Calculated properties

r2SCAN+rVV10//rev-vdW-DF2 gives the reaction Si3H8* → SiH3SiH2SiH2* + H* on Si-terminated NiSi2(111) precovered with 1.7 PF3 per nm² (1.15 nm² cell) (remark: not checked against measurements; an adsorbed state may be short-lived) a ΔrE for separately adsorbed species of -0.94 eV. HSE06 hybrid DFT gives oxygen vacancy with incorporated nitrogen near the interface between amorphous ZrO2 and the amorphous Al2O3 beneath it (within non-crystalline Al2O3, 0.1 Å from interface no. 1) (remark: one site in one model; a metastable level; the glass itself may hold the carrier; this method missed its lab check) a +3/+2 CTL referenced to the VBM of amorphous ZrO2 of 0.88 eV. r2SCAN+rVV10 predicts that the band of the C-H stretch of CH bonded to two C (4 modes per cell) at the reacting site after the step RuCp2 → Ru(C5H5)* + C5H5* on bare (111)-oriented Al (supercell cross-section 1.1 nm²) (remark: the product may have lower forms) has an average length of the stretching bonds of 1.083 angstrom and a bond-parallel Cartesian force constant k∥ between the two bonded atoms of 33.0 eV/Å². ωB97X-D3(BJ) gives Sn(N(CH3)2)4(g) + N2H4(g) → Sn(N(CH3)2)3(NH2NH)(g) + HN(CH3)2(g) a d(Sn–N) of the new bond in the first product of 2.02 angstrom, a Mayer bond order (MBO) of the newly formed Sn–N bond in the first product of 0.96, a q_Sn (Hirshfeld, product 1) of 0.66 e, a H–N internuclear separation for the new bond in the second-listed product of 1.01 angstrom and a Mayer bond order (MBO) of the newly formed H–N bond in the second product of 0.98. HSE06 hybrid DFT predicts that Pd on Hf's site in HfZrO4 (space group P-1) (an ordered alloy) (remark: less sure for a partly filled d or f shell; the host's gap may be too narrow) has a charge-state transition level (-3/-2) referenced to the VBM of 4.24 eV, a charge-state transition level (-3/-2) under the CBM of 1.21 eV, a charge-state transition level (-4/-3) referenced to the VBM of 5.12 eV and a charge-state transition level (-4/-3) under the CBM of 0.33 eV. r2SCAN+rVV10 on r2SCAN geometries predicts that Au_i in amorphous Al2O3 (in the 0 charge state, mean over the most stable site of each cell) (remark: not checked against measurements; a learned potential made the glass) has a solution energy relative to bulk Au of 2.78 eV and a solution energy (atomic Au reference) of -1.04 eV. r2SCAN+rVV10 predicts that a bilayer of GaSe-type GaInTe2 (Te-In-Ga-Te from the bottom) on GaSe-type GaInTe2 (Te-Ga-In-Te from the bottom) with its upper layer shifted 1/6 of the cell's long diagonal from AbbA AbbA stacking (sites lettered from the bottom, anions in capitals, AbbA BccB is at 1/3) (remark: not checked against measurements) has a ΔE vs. AbbA BccB stacking of 54.75 meV per unit cell, a d_int (distance between the layers' facing atomic planes) of 3.901 angstrom and an electrostatic potential offset between vacuum plateaus (top minus bottom) of -3.7 mV. r2SCAN meta-GGA predicts that the recoil ejection of SiI from the surface of (111) face of silicon with I at a coverage of 7.8 nm⁻² substituting for H in an original termination of one H per outermost atom (entire SiI fragment knocked perpendicularly away from the surface, initially held by 3 Si–Si bonds with its Si atom 2.45 Å lower than the highest atom, lateral cell area 1.15 nm², 0 K) (remark: Bader's method divides the host's own bonds unreliably) has an atoms-in-molecules (AIM) charge on the kicked Si before the impulse of 0.49 e and a mean partial charge from Bader analysis on the silicon attached to it before momentum transfer of 0.01 e. PBEsol ΔSCF on r2SCAN+rVV10 geometries predicts that an F atom (bonded to C; F-C 1.38 Å; one of 2 alike) of intact adsorbed hexafluorobutadiene on adsorbate-free Ru (0001) facet (surface concentration Γ = 0.99 nm⁻²) (remark: not checked against measurements) has a ΔEB(F 1s) + Φ(adsorbate-free surface), relative to the average over 2 F bonded to C in gaseous C4F6 of -3.99 eV. HSE06 hybrid DFT gives an N vacancy with added 2 H near the interface of Al2O3 on GaN(0001) (1.5 Å into the GaN from interface 1, the Ga face, (0001), of GaN against Al2O3) (remark: one site in one model) a net spin polarization N↑ − N↓ in charge state +1 of 0.00 μ_B. r2SCAN+rVV10//rev-vdW-DF2 predicts that the SiH3CH3* → CH3* + SiH3* step on a mixed Ni/Si-terminated NiSi(111) slab carrying 1.3 co-adsorbed iPr-amd per nm² (1.54 nm² cell, iPr-amd: N,N'-diisopropylacetamidinate) (remark: the same calculation in rev-vdW-DF2 missed its lab check on clean surfaces' barriers; the clean surface was searched harder than the layer; only an estimate, as no saddle converged; the clean surface's cell may differ in width; it binds differently on the clean surface) has a difference in gas-referenced transition-state energy between the covered and clean surfaces (covered − clean) of -0.22 eV. HSE06 ΔSCF on r2SCAN+rVV10 geometries predicts that a C atom (in C9H24HfN3; bonded to 3 H and N; one of 3 alike) of the adsorbed product of the step O-H* + Hf(NEtMe)4 → O-Hf(NEtMe)3* + HNEtMe on hydroxylated (0001) slab of hexagonal La2O3 (OH coverage: 10.0 nm⁻²) (surface concentration Γ = 0.83 nm⁻²) (remark: its lab check passed, but had no case like this; one of several forms of this termination; the surface is metastable, as it has a lower form; the product may have lower forms; a little less sure, as it converged slowly) has a C 1s core ionization energy (relative to the vacuum level of the surface with no adsorbate, calibrated using one experimental peak) of 289.38 eV. HSE06 on r2SCAN+rVV10 geometries predicts that Mg and Sn co-doped wurtzite GaN (12.5% and 12.5% of cation sites, respectively) (stress-free, single Ga36Mg6Sn6N48 special quasirandom structure, collective polarization reversal through the hexagonal-BN-like intermediate) (remark: not checked against measurements) has a polarisation switching barrier of 372.6 meV per formula unit. PBEsol + Landauer transport predicts that the Σ = 3 asymmetric tilt GB in B1 HfN with (110) and (114) boundary planes about [1-10] (remark: the same calculation in r2SCAN missed its lab check on pure metals' clean boundaries; may include another fault beside the boundary; a lower structure may exist) has a resistance–area product (RA) of 1.64 fΩ m², an average reflection probability R for electrons incident from the (110) grain of 65.9 %, an average reflection probability R for electrons incident from the (114) grain of 64.4 % and a conductance per area from the Landauer formula of 0.3963 ×10¹⁵ S/m². r2SCAN with a full core hole predicts that an O atom (neighbours Ga at 1.86 Å (which has 4 O), Zn at 2.01 Å (4 O), Zn at 2.01 Å (4 O), Zn at 2.18 Å (4 O); 2.73 Å from the defect) at an O vacancy (charge +2; the missing O was bonded to 4 Zn; nearest metals Zn at 2.1 Å, Zn at 2.4 Å, Zn at 2.5 Å, Zn at 2.9 Å and Ga at 3.0 Å) in amorphous Ga-Zn oxide (Ga:Zn = 1:2) (1 eV broadening, energy scale calibrated to ZnO's measured peak) (remark: such values missed their lab check; a learned potential made the glass; includes a lasting rearrangement of the glass) has a leading-edge position of the O K-edge XAS at σ_abs = 0.25 Mb of 532.08 eV, an O K-edge absorption centroid position in the 528–548 eV window of 538.48 eV, an oxygen K-edge absorption peak energy (1st of 3 peaks) of 535.6 eV, a hν at the 2nd of 3 O K-edge absorption maxima of 537.7 eV and a hν at O K-edge XAS peak 3 of 3 of 546.9 eV. r2SCAN+rVV10 predicts that the reaction P-O + HBr → P-Br + H-O of one molecule with one P-O bond in borophosphosilicate glass (Si28B6P4O75, B:P:Si = 3:2:14) (at one 1.58 Å bond picked for a low transition state and for a low product, with the attacked P bonded to 4 O, and the leaving O to 1 P and 1 Si at an angle of 137° to the bond, before the molecule comes) (remark: the glass is a bond-switching model) has a Bader atomic charge Q of the attacked phosphorus centre of 3.76 e and a partial charge (Bader) on the leaving O of -1.59 e. r2SCAN meta-GGA gives a Ge atom occupying an Y lattice site (Ge(Y)) in C-type yttria (Y site with O coordination number 6 and average bond distance 2.28 Å, supercell moment 0 μB for charge -1, 1 μB for charge -2, metastable atomic arrangement for charge -1) (remark: one vibration describes it poorly; from an extrapolated curve; such barriers missed their lab check, and real ones can be far lower) a Marcus barrier height for electron trapping at the defect with charge -1 of 0.16 eV. HSE06 hybrid DFT predicts that the F–Fe complex (F(N)–Fe(Ga)) in gallium(III) nitride (charge +2, spin 5/2, about Cs symmetry, nucleus: N with 1 Fe at 1.91 Å and 3 Ga at 1.95 to 1.97 Å, 1.91 Å from the atom with the most spin, mean of 2 alike) has an a_iso(¹⁴N) of 4.28 MHz, a dipolar hyperfine coupling T of ¹⁴N (A∥ = A_iso + 2T) of 1.00 MHz, a ¹⁴N nuclear quadrupole coupling constant of -0.68 MHz, a ηQ of 0.37, a local spin population from Voronoi analysis of 0.197 electrons and an atomic s spin population ρs (PAW sphere) of 0.009 electrons. PBEsol ΔSCF on r2SCAN+rVV10 geometries predicts that an F atom (bonded to Mo; F-Mo 1.83 Å; one of 2 alike) of intact adsorbed MoF6 on (010)-oriented β-Ga2O3 with a hydroxylated surface (terminal OH: 5.8 × 10¹⁴ cm⁻², bridging OH: 5.8 × 10¹⁴ cm⁻²) (surface concentration Γ = 0.73 nm⁻²) (remark: its lab check passed, but had no case like this; at best metastable, as a reacted form is lower; a bond of the surface opens; less sure, as electrons probably drifted into a level that the hole pulls down) has a F 1s core ionization energy (relative to the vacuum level of the surface with no adsorbate, calibrated using one experimental peak) of 690.55 eV. r2SCAN+rVV10 predicts that the reaction Hf(CO)* + CO(g) → Hf(CO)2* at a top Hf atom (originally bonded to 6 F) on amorphous HfOF2 (1.39 nm² cell) (remark: not checked against measurements; a state may be metastable; one site of one small amorphous model) has a ligand uptake energy (negative = exothermic) of -0.33 eV. ωB97M-V//ωB97X-D3(BJ) gives the reactant adduct in the vapor-phase ligand-exchange step RhHCl2 + AlH3 → RhH2Cl + AlH2Cl (S = 1) (remark: not checked against measurements) a ΔH(298 K) relative to separated reactants of -90.7 kJ mol⁻¹. HSE06 hybrid DFT predicts that an O vacancy with 2 N in place of 2 O beside it near the interface of Al2O3 on Al0.25Ga0.75N(0001) (0.8 Å deep in a-Al2O3 on Ga-face Al0.25Ga0.75N (0001), interface 1) (remark: one site in one model; the glass itself may hold the carrier; this method missed its lab check) has a +4/+3 CTL relative to the Al0.25Ga0.75N VBM of 0.01 eV and a +3/+1 CTL relative to the Al0.25Ga0.75N VBM of 0.53 eV. r2SCAN+rVV10 gives bare SrO-terminated tetragonal SrTiO3(001) after adsorption of 7.4 HF per nm² (1.21 nm^2 surface supercell) (remark: a rebuilt layer, which a real surface needn't reach; from a provisional projection) an average ICOHP per intact O–Sr backbond prior to modification, for raised surface O coordinated to 2 added H of -0.74 eV and an average ICOHP of the intact O–Sr back bonds after modification for a lifted surface O atom bonded to 2 added H of -0.74 eV. ωB97X-D3(BJ) gives the reactant complex of the gas-phase protolysis Ir(acac)(CO)2 + CH3CH(CH3)OH → Ir(CH3CH(CH3)O)(CO)2 + Hacac (singlet; Hacac: acetylacetone (enol), acac: acetylacetonate) an entropy minus the summed entropies of the isolated reactants, all at 1 bar and 298 K of -162.7 J/(mol K) and a Hirshfeld charge of the first reactant fragment of 0.06 e. DFT (PBEsol) gives RP Sr5Hf4O13 (σ = 0, space group Cmc2_1, a ≤ b in the ideal RP cell, single domain, T = 0 K, clamped lattice) (remark: not checked against measurements) a smallest principal value of the zero-frequency dielectric tensor of 21.9, a second-largest principal static dielectric constant of 25.9 and a static relative permittivity εr (maximum principal value) of 31.8. a mean-field microkinetic model on RPBE//rev-vdW-DF2 (worse than guessing on published processes) predicts that thermal ALD of Mo2N on Mo/N-terminated β-Mo2N(001) from MoF6, then H2, then NH3 (doses: 10 Pa for 2 s then 100 Pa for 10 s then 100 Pa for 10 s, with 5 s purges) (remark: this model missed its lab check; the model lacks some of a nitride's states, so a lack of growth may be false; saturation is unsure, as dense layers rebuild the surface; self-limited growth, off the film's composition) has a net Mo loading per cycle at T = 300 °C of 0.22 atoms/nm² and a net N loading per cycle at T = 300 °C of 0.018 atoms/nm². HSE06 hybrid DFT predicts that a Mn atom occupying an Al lattice site (Mn(Al)) in aluminum nitride (total magnetic moment 3 μB for q = +1 and 4 μB for q = 0) has a mass-weighted atomic displacement between the relaxed +1 and 0 charge states of 1.00 amu^½ Å and a largest single-atom relaxation between charge states +1 and 0 of 0.13 angstrom. PBEsol on r2SCAN geometries gives Re diffusing by the vacancy mechanism in nickel monoaluminide (space group Pm-3m, no. 221) (Ni sublattice, paired with V_Ni, rich limits at the elemental references or the onset of spontaneous vacancy formation, other compounds not considered) (remark: the same calculation in r2SCAN missed its lab check; diffusion in real samples may be far faster) an activation energy for diffusion including vacancy formation in the nickel-rich limit of 4.55 eV and an activation energy for diffusion including vacancy formation in the aluminum-rich limit of 3.43 eV. PW6B95-D3(BJ)//ωB97X-D3(BJ) gives a reaction intermediate of Co(CH2CHCH2)(CO)3 + SiCl4 → CoCl(CO)3 + SiCl3CH2CHCH2 (ligand exchange, gas phase) (S = 0, its only reacting bonds being the original Co–C and the newly formed Co–Cl) (remark: not checked against measurements) a ΔH(298 K) relative to separated reactants of 116.0 kJ mol⁻¹. HSE06 on r2SCAN geometries predicts that titania (space group P42/mnm, no. 136) (rutile-type, [001] shear of (010) planes, otherwise stress-free) (remark: the same calculation in r2SCAN missed its lab check; in r2SCAN an instability sets in before the peak) has a τ_ideal (est. at r2SCAN γ_peak) of 30.1 GPa. LAK on r2SCAN geometries gives rutile GeO2 (P42/mnm) doped with Sn on 2.08% of the Ge sites (7.5×10²⁰ cm⁻³) (neutral dopants in a periodic supercell, undoped r2SCAN lattice parameters, without SOC) (remark: not checked against measurements) a computed undoped host band gap of 2.869 eV and a computed HOMO–LUMO gap of the doped supercell over the sampled k-points of 2.922 eV. r2SCAN ΔSCF on r2SCAN+rVV10 geometries gives a surface O atom (bonded to Si, and to Al of the adsorbate; 0.1 Å above the adsorbate-free surface's top heavy atom) beside the adsorbed product of the step O-H* + AlMe2(OiPr) → O-AlMe(OiPr)* + CH4 on a-SiO2 with OH coverage of 4.1 nm⁻² (surface concentration Γ = 0.69 nm⁻²) (remark: its lab check passed, but had no case like this; one small patch, and a learned potential made the glass; the surface is metastable, as it has a lower form; the product may have lower forms) an O 1s core ionization energy (relative to the vacuum level of the surface with no adsorbate, calibrated using one experimental peak) of 537.08 eV, an O 1s binding energy shift relative to the substrate peak of -1.13 eV, an initial-state component of the O 1s binding energy shift with respect to the substrate line of -1.18 eV and an O 1s final-state shift vs. the substrate line of 0.05 eV.